Simulation summary

When a C atom (in a molecule with no bond to the surface; bonded to H, 2 C and Zr; one of 5 alike) of intact adsorbed ZrCp(NMe2)3 on amorphous SiO2 surface with Si-CH3 species at an areal density of 4.1 nm⁻² (coverage 0.69 per nm²) is calculated with r2SCAN+rVV10 (remark: one small patch, and a learned potential made the glass), the bond length C-H is 1.08 Å, the shortest bond length C-C is 1.41 Å, the longest bond length C-C is 1.42 Å, the bond length C-Zr is 2.58 Å and the height above the adsorbate-free surface's top heavy atom is 2.8 Å.
We ran r2SCAN+rVV10 on a C atom (in C4H10AlO; bonded to H, O and 2 C) of reacted AlMe2(OiPr) (split into C4H10AlO (on Ru) and CH3 (on Ru)) on pristine Ru(0001) (coverage 0.99 per nm²) (remark: other products may be lower) and found that its bond length C-H is 1.11 Å, its bond length C-O is 1.43 Å, its bond length C-C is 1.51 Å and its height above the adsorbate-free surface's top heavy atom is 3.0 Å.
When a C atom (bonded to 2 H, O and C) of intact adsorbed EtOH on clean α-Al2O3(0001) slab (coverage 0.73 per nm²) is calculated with r2SCAN+rVV10, the bond length C-H is 1.09 Å, the bond length C-O is 1.47 Å, the bond length C-C is 1.50 Å and the height above the adsorbate-free surface's top heavy atom is 2.8 Å.